Calculated properties

1. rock-salt PbSe (space group Fm-3m), (001) surface, 6.1 Å film: PET-OMat-S (machine-learned potential) surface energy 0.1 J/m2